Relaxed structures from a DFT study of these cases, among others:
- the reaction Ga* + F* + HBr(g) → GaBr* + HF(g) at a top Ga atom (originally bonded to 5 F) on GaF3(01-12) at its fivefold site
- the reaction GaBr* + 2 F* → Ga vacancy + GaF2Br(g) at a top Ga atom (originally bonded to 5 F) on GaF3(01-12) at its fivefold site
- the reaction Ga* + 3 F* → Ga vacancy + GaF3(g) at a top Ga atom (originally bonded to 5 F) on GaF3(01-12) at its fivefold site
- the reaction Ga* + 3 F* + HBr(g) → Ga vacancy + GaF2Br(g) + HF(g) at a top Ga atom (originally bonded to 5 F) on GaF3(01-12) at its fivefold site
- the vacancy left by removing a top Ga atom (originally bonded to 5 F) and 3 F on GaF3(01-12) at its fivefold site
- the etch reaction GaF3(s) + HBr(g) → GaF2Br(g) + HF(g) of bulk GaF3 (R-3c)
- gaseous GaF2Br
- the reaction Ga* + F* + SiBr4(g) → GaBr* + SiFBr3(g) at a top Ga atom (originally bonded to 5 F) on GaF3(01-12) at its fivefold site

They can include metastable forms and reference structures, such as a clean host or a free molecule. Learned potentials proposed many of the starting structures, and made any amorphous part.

A slab (BrF143Ga48), relaxed in r2SCAN+rVV10 with the first 56 atoms held:
192
Lattice="14.2072 0 0 0.9766 14.1736 0 0 0 30" pbc="T T F"
F 6.819 0.623 6
F 13.922 0.623 6
F 3.511 4.167 6.001
F 10.614 4.166 6
F 7.306 7.71 6
F 14.411 7.71 6
F 3.999 11.253 6
F 11.103 11.253 6
F 2.131 0.551 7.268
F 9.235 0.551 7.268
F 4.355 1.89 7.332
F 11.459 1.89 7.331
F 5.927 4.095 7.269
F 13.031 4.095 7.268
F 1.047 5.433 7.332
F 8.151 5.433 7.331
F 2.62 7.638 7.269
F 9.723 7.638 7.268
F 4.843 8.977 7.332
F 11.947 8.977 7.331
F 6.415 11.182 7.269
F 13.519 11.181 7.269
F 1.536 12.52 7.332
F 8.639 12.52 7.331
Ga 0.254 0.226 7.605
Ga 7.357 0.226 7.605
Ga 4.05 3.77 7.606
Ga 11.153 3.77 7.605
Ga 0.742 7.313 7.606
Ga 7.846 7.313 7.605
Ga 4.538 10.857 7.606
Ga 11.642 10.857 7.605
Ga 3.792 0.278 8.02
Ga 10.896 0.278 8.02
Ga 0.484 3.821 8.02
Ga 7.588 3.821 8.02
Ga 4.28 7.365 8.02
Ga 11.384 7.365 8.02
Ga 0.973 10.908 8.02
Ga 8.076 10.908 8.02
F 7.137 2.047 8.249
F 14.241 2.047 8.249
F 2.252 3.317 8.225
F 9.355 3.317 8.225
F 3.829 5.591 8.25
F 10.933 5.591 8.249
F 6.048 6.86 8.226
F 13.151 6.86 8.225
F 7.626 9.134 8.249
F 14.729 9.134 8.25
F 2.74 10.403 8.226
F 9.844 10.403 8.225
F 4.318 12.678 8.249
F 11.421 12.678 8.249
F 6.536 13.947 8.225
F 13.639 13.947 8.225
F 4.585 3.428 9.451
F 11.674 3.451 9.468
F 1.232 7.018 9.491
F 8.371 6.994 9.472
F 5.064 10.532 9.461
F 12.157 10.538 9.469
F 1.751 14.077 9.463
F 8.853 14.075 9.467
F 3.419 0.87 9.713
F 10.519 0.88 9.71
F 7.227 4.419 9.714
F 14.315 4.417 9.709
F 3.922 7.985 9.7
F 11.025 7.959 9.718
F 7.699 11.504 9.712
F 14.804 11.504 9.71
F 2.47 4.409 10.836
F 4.842 5.77 10.842
F 5.766 0.873 10.866
F 12.868 0.894 10.855
F 1.02 2.239 10.865
F 8.121 2.237 10.877
F 9.573 4.431 10.869
F 11.917 5.791 10.89
F 6.272 7.969 10.853
F 13.366 7.984 10.921
F 1.506 9.325 10.923
F 8.605 9.326 10.891
F 2.95 11.511 10.855
F 10.043 11.517 10.857
F 5.291 12.86 10.884
F 12.395 12.877 10.878
Ga 0.464 0.472 11.214
Ga 7.572 0.463 11.218
Ga 4.275 4.002 11.191
Ga 11.379 4.014 11.224
Ga 8.067 7.548 11.232
Ga 4.748 11.083 11.213
Ga 11.848 11.1 11.222
Ga 0.963 7.549 11.289
Ga 4.021 0.461 11.481
Ga 11.128 0.478 11.48
Ga 0.726 4.012 11.473
Ga 7.833 4.011 11.487
Ga 4.523 7.541 11.453
Ga 11.621 7.565 11.499
Ga 1.198 11.107 11.476
Ga 8.306 11.1 11.482
F 2.735 7.058 11.75
F 2.21 0.051 11.829
F 9.319 0.052 11.829
F 3.743 2.292 11.834
F 10.835 2.305 11.842
F 6.021 3.584 11.819
F 13.123 3.584 11.827
F 0.417 5.821 11.843
F 7.535 5.838 11.848
F 9.811 7.143 11.846
F 4.246 9.371 11.837
F 11.308 9.394 11.843
F 6.498 10.678 11.829
F 13.593 10.691 11.829
F 0.9 12.943 11.823
F 8.016 12.928 11.845
F 0.097 1.126 12.98
F 7.2 1.099 12.99
F 3.911 4.636 12.953
F 11.017 4.653 12.998
F 7.69 8.186 13.015
F 4.375 11.689 13.002
F 11.452 11.744 12.984
F 0.656 8.105 13.073
F 4.545 0.08 13.235
F 11.67 0.143 13.238
F 1.281 3.673 13.225
F 8.387 3.665 13.239
F 5.129 7.211 13.194
F 1.748 10.836 13.224
F 8.826 10.756 13.247
F 12.128 7.231 13.267
F 3.026 8.232 14.034
F 9.576 1.018 14.432
F 4.884 2.372 14.397
F 6.298 4.482 14.428
F 13.409 4.578 14.446
F 6.715 11.607 14.446
F 13.817 11.726 14.399
F 2.48 1.037 14.452
F 11.961 2.457 14.485
F 1.65 5.989 14.453
F 8.544 5.99 14.503
F 12.415 9.552 14.469
F 2.022 13.122 14.467
F 9.127 13.057 14.478
Ga 4.496 4.153 14.614
F 10.033 8.054 14.582
Ga 0.667 0.745 14.675
Ga 7.779 0.683 14.675
Ga 11.606 4.258 14.686
Ga 8.203 7.781 14.725
Ga 4.911 11.345 14.707
Ga 12.03 11.342 14.674
Ga 1.336 7.808 14.833
F 5.261 9.517 14.781
Ga 4.605 7.716 15
Ga 4.277 0.663 15.086
Ga 11.375 0.688 15.093
Ga 8.084 4.193 15.108
Ga 1.016 4.266 15.074
Ga 11.93 7.771 15.123
Ga 8.537 11.301 15.097
Ga 1.394 11.38 15.066
F 2.865 3.747 15.347
F 4.388 5.84 15.334
F 0.929 9.562 15.321
F 6.132 0.224 15.363
F 13.233 0.283 15.377
F 0.533 2.411 15.436
F 9.943 3.822 15.374
F 6.483 7.412 15.43
F 13.798 7.356 15.37
F 3.255 10.943 15.396
F 10.39 10.882 15.386
F 11.878 13.014 15.441
F 7.639 2.346 15.457
F 11.468 5.915 15.473
F 8.069 9.456 15.468
F 4.792 13.01 15.476
F 3.95 1.271 16.683
F 10.993 1.252 16.694
F 0.682 4.828 16.687
F 7.701 4.765 16.708
F 11.605 8.354 16.729
F 1.029 11.938 16.677
F 8.149 11.861 16.698
Br 3.049 7.897 16.862

A slab (BrF143Ga48), relaxed in r2SCAN+rVV10 with the first 56 atoms held:
192
Lattice="14.2072 0 0 0.9766 14.1736 0 0 0 30" pbc="T T F"
F 6.819 0.623 6
F 13.922 0.623 6
F 3.511 4.167 6.001
F 10.614 4.166 6
F 7.306 7.71 6
F 14.411 7.71 6
F 3.999 11.253 6
F 11.103 11.253 6
F 2.131 0.551 7.268
F 9.235 0.551 7.268
F 4.355 1.89 7.332
F 11.459 1.89 7.331
F 5.927 4.095 7.269
F 13.031 4.095 7.268
F 1.047 5.433 7.332
F 8.151 5.433 7.331
F 2.62 7.638 7.269
F 9.723 7.638 7.268
F 4.843 8.977 7.332
F 11.947 8.977 7.331
F 6.415 11.182 7.269
F 13.519 11.181 7.269
F 1.536 12.52 7.332
F 8.639 12.52 7.331
Ga 0.254 0.226 7.605
Ga 7.357 0.226 7.605
Ga 4.05 3.77 7.606
Ga 11.153 3.77 7.605
Ga 0.742 7.313 7.606
Ga 7.846 7.313 7.605
Ga 4.538 10.857 7.606
Ga 11.642 10.857 7.605
Ga 3.792 0.278 8.02
Ga 10.896 0.278 8.02
Ga 0.484 3.821 8.02
Ga 7.588 3.821 8.02
Ga 4.28 7.365 8.02
Ga 11.384 7.365 8.02
Ga 0.973 10.908 8.02
Ga 8.076 10.908 8.02
F 7.137 2.047 8.249
F 14.241 2.047 8.249
F 2.252 3.317 8.225
F 9.355 3.317 8.225
F 3.829 5.591 8.25
F 10.933 5.591 8.249
F 6.048 6.86 8.226
F 13.151 6.86 8.225
F 7.626 9.134 8.249
F 14.729 9.134 8.25
F 2.74 10.403 8.226
F 9.844 10.403 8.225
F 4.318 12.678 8.249
F 11.421 12.678 8.249
F 6.536 13.947 8.225
F 13.639 13.947 8.225
F 4.571 3.446 9.465
F 11.675 3.443 9.463
F 1.249 7.005 9.483
F 8.368 6.99 9.462
F 5.059 10.535 9.466
F 12.168 10.534 9.466
F 1.752 14.074 9.465
F 8.856 14.076 9.465
F 3.422 0.879 9.71
F 10.521 0.878 9.709
F 7.216 4.42 9.71
F 14.324 4.424 9.711
F 3.908 7.969 9.708
F 11.012 7.977 9.704
F 7.709 11.509 9.712
F 14.822 11.481 9.726
F 6.259 7.977 10.848
F 5.773 0.884 10.86
F 12.875 0.885 10.855
F 1.017 2.241 10.862
F 8.119 2.241 10.874
F 2.463 4.428 10.863
F 9.565 4.427 10.859
F 4.818 5.782 10.866
F 11.908 5.784 10.856
F 13.368 7.978 10.896
F 1.508 9.322 10.924
F 8.609 9.33 10.87
F 2.949 11.508 10.894
F 10.062 11.521 10.864
F 5.3 12.872 10.869
F 12.405 12.869 10.869
Ga 0.471 0.467 11.218
Ga 7.576 0.465 11.218
Ga 4.268 4.01 11.218
Ga 11.371 4.008 11.214
Ga 8.056 7.554 11.214
Ga 4.762 11.095 11.219
Ga 11.864 11.095 11.22
Ga 0.96 7.547 11.258
Ga 4.029 0.472 11.479
Ga 11.133 0.469 11.474
Ga 0.722 4.009 11.482
Ga 7.823 4.015 11.479
Ga 4.518 7.556 11.473
Ga 11.608 7.558 11.462
Ga 1.212 11.095 11.518
Ga 8.321 11.101 11.481
F 9.325 0.047 11.824
F 2.22 0.054 11.823
F 3.734 2.3 11.837
F 10.839 2.296 11.834
F 6.015 3.592 11.826
F 13.119 3.593 11.822
F 7.524 5.844 11.835
F 2.717 7.113 11.815
F 9.8 7.135 11.812
F 4.231 9.384 11.84
F 11.319 9.389 11.831
F 6.512 10.68 11.827
F 0.905 12.928 11.831
F 8.022 12.928 11.842
F 0.424 5.834 11.858
F 13.607 10.685 11.852
F 0.111 1.129 12.977
F 7.215 1.096 12.988
F 3.904 4.644 12.987
F 11.006 4.633 12.984
F 7.701 8.192 12.985
F 4.407 11.74 12.982
F 11.517 11.727 12.997
F 0.633 8.167 13.055
F 4.569 0.137 13.233
F 11.674 0.114 13.223
F 1.259 3.652 13.237
F 8.358 3.672 13.234
F 5.087 7.212 13.216
F 12.103 7.19 13.205
F 8.878 10.756 13.232
F 1.703 10.742 13.303
F 2.068 13.102 14.279
F 9.593 1.019 14.444
F 2.984 8.111 14.356
F 12.462 9.499 14.438
F 6.807 11.674 14.422
F 2.494 1.037 14.476
F 4.874 2.441 14.462
F 11.954 2.414 14.461
F 13.376 4.515 14.473
F 6.276 4.568 14.46
F 1.616 5.927 14.467
F 8.641 5.977 14.471
F 10.062 8.101 14.484
F 5.374 9.54 14.463
F 9.17 13.061 14.483
F 13.891 11.636 14.585
Ga 0.692 0.696 14.664
Ga 7.796 0.686 14.676
Ga 4.474 4.238 14.679
Ga 11.57 4.211 14.675
Ga 8.256 7.773 14.679
Ga 5.019 11.343 14.66
Ga 12.077 11.291 14.683
Ga 1.189 7.694 14.753
Ga 4.302 0.69 15.099
Ga 11.391 0.653 15.082
Ga 0.983 4.194 15.101
Ga 8.076 4.211 15.097
Ga 11.871 7.718 15.068
Ga 4.754 7.774 15.058
Ga 8.592 11.297 15.093
Ga 1.538 11.454 15.139
F 13.662 7.122 15.202
F 13.251 0.224 15.326
F 6.154 0.233 15.366
F 7.625 2.361 15.432
F 2.842 3.758 15.378
F 9.924 3.751 15.362
F 4.308 5.919 15.418
F 11.366 5.88 15.426
F 6.609 7.336 15.371
F 8.106 9.455 15.426
F 10.437 10.841 15.383
F 3.374 10.924 15.355
F 4.842 13.013 15.429
F 11.901 12.979 15.418
F 0.523 2.354 15.455
Br 1.018 9.34 16.414
F 1.373 12.36 16.635
F 11.049 1.207 16.695
F 3.969 1.257 16.708
F 0.647 4.803 16.697
F 7.733 4.782 16.703
F 4.375 8.341 16.66
F 11.617 8.321 16.681
F 8.218 11.853 16.698

A slab (BrF143Ga48), relaxed in r2SCAN+rVV10 with the first 56 atoms held:
192
Lattice="14.2072 0 0 0.9766 14.1736 0 0 0 30" pbc="T T F"
F 6.819 0.623 6
F 13.922 0.623 6
F 3.511 4.167 6.001
F 10.614 4.166 6
F 7.306 7.71 6
F 14.411 7.71 6
F 3.999 11.253 6
F 11.103 11.253 6
F 2.131 0.551 7.268
F 9.235 0.551 7.268
F 4.355 1.89 7.332
F 11.459 1.89 7.331
F 5.927 4.095 7.269
F 13.031 4.095 7.268
F 1.047 5.433 7.332
F 8.151 5.433 7.331
F 2.62 7.638 7.269
F 9.723 7.638 7.268
F 4.843 8.977 7.332
F 11.947 8.977 7.331
F 6.415 11.182 7.269
F 13.519 11.181 7.269
F 1.536 12.52 7.332
F 8.639 12.52 7.331
Ga 0.254 0.226 7.605
Ga 7.357 0.226 7.605
Ga 4.05 3.77 7.606
Ga 11.153 3.77 7.605
Ga 0.742 7.313 7.606
Ga 7.846 7.313 7.605
Ga 4.538 10.857 7.606
Ga 11.642 10.857 7.605
Ga 3.792 0.278 8.02
Ga 10.896 0.278 8.02
Ga 0.484 3.821 8.02
Ga 7.588 3.821 8.02
Ga 4.28 7.365 8.02
Ga 11.384 7.365 8.02
Ga 0.973 10.908 8.02
Ga 8.076 10.908 8.02
F 7.137 2.047 8.249
F 14.241 2.047 8.249
F 2.252 3.317 8.225
F 9.355 3.317 8.225
F 3.829 5.591 8.25
F 10.933 5.591 8.249
F 6.048 6.86 8.226
F 13.151 6.86 8.225
F 7.626 9.134 8.249
F 14.729 9.134 8.25
F 2.74 10.403 8.226
F 9.844 10.403 8.225
F 4.318 12.678 8.249
F 11.421 12.678 8.249
F 6.536 13.947 8.225
F 13.639 13.947 8.225
F 11.694 3.429 9.45
F 4.567 3.451 9.468
F 1.255 7.006 9.491
F 8.336 7.018 9.486
F 5.055 10.535 9.467
F 12.17 10.535 9.459
F 1.751 14.074 9.463
F 8.855 14.074 9.461
F 3.415 0.881 9.709
F 10.518 0.874 9.709
F 7.208 4.42 9.705
F 14.327 4.419 9.714
F 3.915 7.953 9.722
F 11.042 7.981 9.704
F 7.702 11.499 9.712
F 14.802 11.501 9.712
F 9.575 4.408 10.827
F 2.942 11.515 10.85
F 5.764 0.891 10.852
F 12.868 0.881 10.855
F 1.019 2.241 10.869
F 8.122 2.237 10.855
F 2.465 4.43 10.879
F 4.813 5.791 10.892
F 11.953 5.77 10.852
F 6.257 7.983 10.903
F 13.38 7.968 10.904
F 1.493 9.319 10.93
F 8.616 9.322 10.928
F 10.053 11.51 10.855
F 5.291 12.876 10.876
F 12.394 12.863 10.877
Ga 0.468 0.468 11.212
Ga 7.568 0.469 11.211
Ga 4.275 4.013 11.224
Ga 11.378 4.001 11.188
Ga 4.747 11.098 11.22
Ga 11.853 11.087 11.211
Ga 0.965 7.542 11.27
Ga 8.059 7.548 11.283
Ga 4.025 0.476 11.477
Ga 11.124 0.464 11.474
Ga 0.724 4.008 11.485
Ga 7.831 4.01 11.464
Ga 11.623 7.537 11.468
Ga 4.522 7.564 11.504
Ga 1.202 11.109 11.478
Ga 8.304 11.104 11.482
F 9.832 7.037 11.726
F 2.214 0.055 11.826
F 9.315 0.051 11.826
F 3.73 2.304 11.841
F 10.842 2.292 11.827
F 6.02 3.579 11.82
F 13.122 3.587 11.831
F 7.515 5.818 11.834
F 4.209 9.393 11.848
F 11.357 9.372 11.824
F 6.492 10.686 11.827
F 13.6 10.689 11.831
F 0.904 12.938 11.832
F 8.005 12.94 11.823
F 0.428 5.83 11.859
F 2.713 7.142 11.865
F 11.02 4.632 12.949
F 0.097 1.114 12.977
F 7.206 1.124 12.976
F 3.914 4.653 12.994
F 4.363 11.741 12.985
F 11.465 11.696 12.997
F 0.593 8.133 13.095
F 7.712 8.109 13.057
F 4.569 0.141 13.232
F 11.651 0.083 13.224
F 8.398 3.667 13.208
F 12.206 7.203 13.234
F 1.744 10.79 13.229
F 8.849 10.833 13.234
F 1.23 3.658 13.254
F 5.039 7.236 13.275
F 10.075 8.327 13.87
F 2.484 1.041 14.431
F 11.998 2.385 14.365
F 6.321 4.591 14.405
F 8.736 6 14.41
F 13.805 11.589 14.436
F 6.726 11.713 14.398
F 2.047 13.082 14.419
F 9.591 1.034 14.459
F 4.897 2.452 14.463
F 1.46 5.96 14.489
F 5.322 9.552 14.51
F 9.134 13.119 14.463
Ga 11.568 4.152 14.624
F 13.365 4.536 14.593
F 2.971 8.033 14.622
Ga 0.686 0.698 14.658
Ga 7.777 0.744 14.672
Ga 4.526 4.249 14.671
F 12.266 9.503 14.748
Ga 4.939 11.349 14.679
Ga 12.003 11.353 14.701
Ga 1.162 7.775 14.808
Ga 8.458 7.823 14.796
Ga 8.121 4.271 15.049
Ga 11.487 7.73 14.97
Ga 4.286 0.699 15.087
Ga 11.397 0.672 15.073
Ga 1.009 4.181 15.125
Ga 4.87 7.755 15.146
Ga 1.447 11.357 15.071
Ga 8.504 11.381 15.08
F 13.249 0.216 15.335
F 9.945 3.692 15.337
F 2.871 3.783 15.338
F 11.261 5.849 15.288
F 6.138 0.275 15.373
F 7.622 2.415 15.417
F 6.736 7.364 15.389
F 1.028 9.537 15.401
F 8.092 9.551 15.372
F 3.298 10.921 15.391
F 10.36 10.963 15.435
F 4.792 13.03 15.434
F 0.526 2.344 15.461
F 4.398 5.895 15.479
F 11.908 13.021 15.47
F 9.955 7.797 16.125
Br 13.523 7.35 16.35
F 3.913 1.28 16.683
F 11.102 1.315 16.663
F 7.793 4.83 16.662
F 1.055 11.968 16.655
F 8.124 11.965 16.678
F 0.766 4.689 16.775
F 4.531 8.3 16.762
